Calculated properties

Task: estimate the GW (G0W0@PBE) result for Mo2SeTe3 (No. 156) (remark: doubtful).
Answer: computed band gap 0.74 eV